At the HISS level, orthorhombic InPdTi (Cmcm, #63) (with the lattice vectors of HfPdIn) shows a theoretical band gap of 0.0 eV.